## ordered Hf₁.₅Zr₀.₅C (space group R3̄m)
r2SCAN meta-GGA results
crystal density: 10.78 g cm⁻³
energy above the convex hull of competing phases: 16 meV/atom
cohesive energy per atom: 7.43 eV per atom
density of states at the Fermi level: 0.32 per eV per atom

## SrCuZn₃ (space group Cmcm)
r2SCAN meta-GGA results
crystal density: 5.94 g cm⁻³
energy above the convex hull of competing phases: 43 meV/atom
cohesive energy per atom: 2.20 eV per atom
density of states at the Fermi level: 0.52 per eV per atom

## CeHf₇O₁₆ (space group P1)
r2SCAN meta-GGA results
crystal density: 9.92 g cm⁻³
energy above the convex hull of competing phases: 44 meV/atom
cohesive energy per atom: 7.66 eV per atom

## TiCuSiAs (space group P4/nmm)
optB86b-vdW results
crystal density: 6.13 g cm⁻³
energy above the convex hull of competing phases: 18 meV/atom
density of states at the Fermi level: 0.27 per eV per atom